- W2Ga2Al7, (010) film, about 12 Å thick (on the ordered crystal's own axes), with Pb for the outermost Ga: DFT-PBEsol vacuum work function 3.93 eV
- BaZnO2 (space group Pnma): HISS+SOC calculated band-gap energy 4.66 eV
- alpha-NaHg, (001)-oriented surface, 5.1 Å thin film: r2SCAN+D4 calculated band-gap energy 0.00 eV
- Ti2O3, (11-20)-oriented slab, roughly 8 angstroms thick: DFT (LDA) vacuum work function 4.15 eV
- La2WN4 (space group Fddd), (010)-oriented surface, 5.3 Å thin film: DFT-r2SCAN ionisation energy 4.71 eV
- Pd2AgSb, (110) film, about 9 Å thick (on the ordered crystal's own axes), with Li for the outermost Ag: DFT-HSE06 (remark: doubtful) N(E) within ~0.2 eV of EF 0.304 states/eV per atom
- Ti4FeNi, (110) film, about 8 Å thick, with Cr for the outermost Fe: DFT-PBEsol vacuum work function 4.32 eV
- Rb2ZrBr6 (space group Fm-3m), (111)-oriented surface, 12.3 Å thin film: DFT-r2SCAN specific surface energy 0.07 J m-2
- HfZr2N (space group R-3m), carbon substitutional on nitrogen (C_N), substituted fraction x = 1/7: DFT-HSE06 N(E) within ~0.4 eV of EF 0.691 states/eV per atom
- Y6CoCu5 (space group Immm), (001)-oriented surface, 21.6 Å thin film: DFT-r2SCAN vacuum work function 3.21 eV
- Ba2MgS2I2 (space group I4/mmm): WC CBM effective mass 0.45 m_0
- Mg2AsP7 (space group P1): SCAN+rVV10 (remark: doubtful: it includes the strain energy of another functional's geometry) enthalpy of mixing ΔH_mix from the P21/c end members MgP4 and MgAs4 12.81 meV per atom
- D022 TaAl3 (space group I4/mmm), gold substitutional on aluminum (Au_Al) (site 1 of 2), substituted fraction x = 1/27: rev-vdW-DF2 (remark: doubtful: it includes the strain energy of another functional's geometry) substitution energy E_sub 0.50 eV
- PbTi2O5 (space group Pmmn): DFT-r2SCAN average volume per atom 13.7 Å³ per atom
- CaMg5La4 (space group P4/mmm), (110) surface, 11.1 Å film: DFT-PBEsol specific surface energy 0.83 J m-2
- BaCdOS (space group P6_3mc), (11-20)-oriented surface, 10.4 Å thin film: DFT-PBEsol calculated minimum direct energy gap 2.045 eV
- AsSb2P3 (space group Cm): r2SCAN+D3(BJ) (remark: doubtful: the gap is so narrow that the bands may be inverted) harmonic average of the effective mass of holes over crystal directions 0.239 m_0
- FeCo2B, (010)-oriented slab, thickness ~10 Å, Pd replacing the outermost Co atoms: HSEsol magnetic moment per atom 1.23 Bohr magnetons per atom
- CuCd6InO8 (space group P-42m), zinc substitutional on cadmium (Zn_Cd) (site 3 of 3), substituted fraction x = 1/12: N12 N(E) within ~0.4 eV of EF 0.200 states/eV per atom, spin polarisation in the vicinity of the Fermi level -38.11 %, cell spin magnetic moment 0.746 Bohr magnetons, maximum atom-resolved spin moment 0.263 Bohr magnetons
- Nb6Mo5Ru (space group Immm), (001)-oriented surface, 20.3 Å thin film: DFT-r2SCAN calculated band-gap energy 0.00 eV
- AuInBi (space group P3m1), (11-20)-oriented surface, 7.0 Å thin film: MACE-MPA-0 (machine-learned potential) specific surface energy 0.40 J m-2
- GeSi2 (space group Pmna), (001)-oriented surface, d_slab = 5.5 Å, hydrogen termination: DFT-HSE06 electron affinity 2.90 eV
- NbIr3 (space group Pm-3m), Ag substituting for Nb, 25% Ag: DFT-r2SCAN cell parameter a 3.905 Å, mean distance between the dopant and its 12 nearest neighbours 2.781 Å, ΔV_atom/V_atom 0.064 %
- YNi2SiP (space group I4mm), neutral silicon on the nickel site (Si_Ni), 25-atom host supercell, chemical potentials taken from the elemental phases: DFT-PBEsol E_f 1.88 eV
- CaN6 (space group Fddd): DFT (LDA) (remark: doubtful: it includes the strain energy of another functional's geometry) E_form -0.48 eV/atom; vs expt.: formation enthalpy 3.5 kcal/mol (298 K)
- PbSnTe2 (space group Pmma), neutral Sn-on-Pb antisite, 32-atom cell, from the pure elements: AM05 (remark: doubtful: it includes the strain energy of another functional's geometry) E_f 0.28 eV
- Sn3Ge3Si10 (space group Cm): DFT-PBEsol N(E) within ~0.4 eV of EF 0.087 states/eV per atom
- LiFePb2O6 (space group R3), neutral O vacancy (next to 1 Fe and 1 Li), 40-atom cell: DFT-r2SCAN N(E) within ~0.4 eV of EF 0.173 states/eV per atom, spin polarisation in the vicinity of the Fermi level -42.37 %, cell spin magnetic moment 8.159 Bohr magnetons, maximum atom-resolved spin moment 2.854 Bohr magnetons
- Ru4Rh3 (space group P6_3/m): DFT-r2SCAN cell parameter a 7.165 Å, lattice constant c 4.277 Å, calculated density 12.45 g/cm3, mean distance to the closest neighbouring atom 2.643 Å, minimum nearest-neighbour distance 2.631 Å
- Cu2TiTe3, iodine substitutional on tellurium (I_Te) (next to 3 Cu and 2 Ti) in a sheet, x_I = 5.56%: DFT-r2SCAN (remark: doubtful) vacuum work function 4.29 eV
- Nb2CN (space group Cmc2_1), (110)-oriented surface, 4.1 Å thin film: r2SCAN+SOC N(E) within ~0.2 eV of EF 0.586 states/eV per atom
- Y8Te (space group P-62m), neutral Xe interstitial, 27-atom cell: mBEEF N(E) within ~0.4 eV of EF 1.021 states/eV per atom